Simulation summary

formula, symmetry, functional, result, measured
hexagonal Be1 Sn3 Zr5, "P6_3/mcm, no. 193", PBEsol, density 7.51 g/cm³; DOS at E_F 0.71 per eV per atom, -
trigonal B1 K1 O4 Si1, "P31c, no. 159", PBEsol, net magnetization 0.00 μB per atom, -
tetragonal Ba1 S1 Se1, "P4/mbm, no. 127", r2SCAN, density 4.62 g/cm³; E_coh 4.12 eV per atom, -
tetragonal Al2 Pt2 Y1, "P4/nmm, no. 129", r2SCAN, net magnetization 0.00 μB per atom, -
K2NiF4-type barium orthostannate, -, r²SCAN+rVV10, density 6.68 g/cm³; E_hull (compound itself excluded from the hull) -28 meV/atom; E_coh 5.46 eV per atom, "Ba2SnO4 (I4/mmm): density = 6.4 g/cm³ (nanostructure, experimental, nanocrystalline powder, hydrostatic in toluene)"
triclinic Co1 Li2 O8 W2, "P-1, no. 2", r²SCAN+U, density 6.95 g/cm³; E_hull (compound itself excluded from the hull) -10 meV/atom, -
W11B4P4, P-4m2, r2SCAN, net magnetization 0.00 μB per atom, -
tetragonal tetraberyllium boride (Be4B), "P4/nmm, no. 129", PBE, bulk modulus B 139 GPa, "bulk modulus = 123 GPa (298 K, adiabatic)"